{"compound": "TiGeTe₄", "space_group": "#36", "method": "r2SCAN+rVV10", "avg. Bader charge (Ti) [e]": 1.46, "avg. Bader charge (Ge) [e]": 0.22, "avg. Bader charge (Te) [e]": -0.42}
{"compound": "cesium silver titanium chloride CsAgTiCl₆", "space_group": "#149", "method": "r2SCAN+rVV10", "average atomic basin volume of cesium from Bader analysis [Å^3]": 39.0, "average atomic basin volume of silver from Bader analysis [Å^3]": 19.6, "average atomic basin volume of titanium from Bader analysis [Å^3]": 8.3, "average atomic basin volume of chlorine from Bader analysis [Å^3]": 31.6}
{"compound": "La₂Rh₂GeSi", "space_group": "#99", "method": "DFT (r2SCAN)", "resistivity–mean free path product along the worst axis [×10⁻¹⁶ Ω m²]": 40.2}
{"compound": "SrAg₃In intermetallic", "space_group": "#74", "method": "DFT (r2SCAN)", "4d-projected electron count per Ag site in the occupied bands": 9.9, "occupied Ag 4d band center relative to the Fermi level [eV]": -4.88, "5s-projected electron count per In site in the occupied bands": 1.5, "occupied In 5s band center relative to the Fermi level [eV]": -5.43, "5p-projected electron count per In site in the occupied bands": 2.6, "occupied In 5p band center relative to the Fermi level [eV]": -2.61}
{"compound": "strontium copper palladium oxide Sr₂CuPdO₄", "space_group": "#123", "method": "r2SCAN+U", "largest spin magnetic moment in an atom-centered sphere [Bohr magnetons]": 0.59}
{"compound": "rhodium boride Rh₃B", "space_group": "#44", "method": "DFT (r2SCAN)", "Fermi-level DOS projected onto Rh 4d orbitals (per eV per Rh atom)": 1.35, "Fermi-level DOS projected onto B 2p orbitals (per eV per B atom)": 0.097}
{"compound": "praseodymium zinc germanide Pr₂Zn₆Ge₃", "space_group": "#189", "method": "DFT (r2SCAN)", "C11 [GPa]": 167, "C12 [GPa]": 47.2, "C13 [GPa]": 45.6, "C33 [GPa]": 153, "C44 [GPa]": 56.2}
{"compound": "ScTi₄Ir₅ intermetallic", "space_group": "#123", "method": "DFT (r2SCAN)", "B_0 [GPa]": 222}
{"compound": "lanthanum iron nitride LaFeN₃", "space_group": "#12", "method": "DFT (r2SCAN)", "E_above_hull [meV/atom]": 203, "E_coh [eV/atom]": 5.21, "crystallographic density D_x [g/cm³]": 4.93}
{"compound": "strontium rhodium niobium oxide Sr₂RhNbO₆", "space_group": "#225", "method": "DFT (r2SCAN)", "C11 [GPa]": 366, "C12 [GPa]": 96.4, "C44 [GPa]": 72.5}
{"compound": "lanthanum manganese selenide LaMn₄Se₈", "space_group": "#166", "method": "r2SCAN+rVV10", "electric field gradient V_zz at La [×10²¹ V/m²]": -12.2, "asymmetry parameter η of the La EFG tensor": 0.00, "La quadrupolar coupling constant C_Q (absolute value) [MHz]": 60.8, "highest-frequency La NQR line [MHz]": 13.0}
{"compound": "Rb3Y3PuTe8", "space_group": "R-3m", "method": "r2SCAN+rVV10", "avg. Bader charge (Rb) [e]": 0.79, "avg. Bader charge (Y) [e]": 1.87, "avg. Bader charge (Pu) [e]": 1.64, "avg. Bader charge (Te) [e]": -1.20}